- GeSiSe$_3$ (space group C2/m, monoclinic), $\mathrm{V_{Se}}$, 4i site at (0.31, 0, 0.12), under the growth conditions most favorable for the defect: r²SCAN+rVV10 with HSE06 band edges (remark: further charges may be stable; From another starting structure this defect rearranged the whole cell, so a lower form exists, its energies are upper limits, and its levels may be wrong) formation energy with Fermi level in mid gap 0.69 eV
- sapphire (alumina), ($\mathrm{O_{i}}$–$\mathrm{O_{i}}$) defect complex: DFT-r2SCAN metastable transition level above valence band (0/-1) 3.61 eV, metastable transition level above valence band (-1/-2) 2.84 eV, metastable transition level above valence band (-2/-3) 4.12 eV
- Bi2InTe4 (space group R-3m): r²SCAN+rVV10 layer thickness between outermost nuclei 11.28 Å, layer strain when freed -0.4 %, layer spacing in the crystal 14.32 Å, shortest contact between layers 3.99 Å
- AlGa$_4$Sb$_5$ (space group R3m, rhombohedral), $\mathrm{V_{Al}}$: r²SCAN+rVV10 with HSE06 band edges unpaired electrons (charge +1) 0.00, unpaired electrons (charge -1) 0.00, unpaired electrons (charge -2) 1, unpaired electrons (charge -3) 0.00
- AlBeLa$_3$S$_7$ (space group P6$_3$, hexagonal), $\mathrm{Si_{Al}}$: r²SCAN with HSE06 band edges (remark: further charges may be stable) emission width at 300 K (hole capture at charge -1) 0.46 eV
- La$_3$SbO$_7$ (100) surface (space group Cmcm, orthorhombic), top layer La, then 3 O: DFT-r2SCAN surface energy 1.4 J/m2
- BN (space group F-43m), C on N's site next to Si on B's site: PBE0 transition level above valence band (+1/0) 0.37 eV
- NiGeO3 (space group R-3), (0001) surface, ending in Ni over 3 O: r²SCAN+U outer atoms move out from slab middle (Ni) -0.43 Å
- Ga$_2$Se$_5$ (001) surface (space group C2/m, monoclinic), top layer a half layer of Se, then Se and GaSe, from the bulk band edges: DFT-HSE06 electron affinity 4.1 eV
- V5Ge3B (space group P63/mcm), neutral B vacancy, B-rich: DFT-r2SCAN formation energy 1.0 eV
- SnCuTi (10$\bar{1}$2) surface (space group P6$_3$mc, hexagonal), top layer Sn, then Cu and 2 Ti: DFT-r2SCAN work function 4.2 eV
- delafossite CuAlO2 (space group R-3m), Mg on Cu's site: r²SCAN with HSE06 band edges zero phonon line (hole capture at charge 0) 2.58 eV, relaxation energy (hole capture at charge 0) 0.29 eV, mean phonon energy (hole capture at charge 0) 76 meV, lower bound on the Huang Rhys factor (hole capture at charge 0) 3.7, classical barrier to nonradiative capture (hole capture at charge 0) 4.61 eV, emission peak if radiative (hole capture at charge 0) 2.30 eV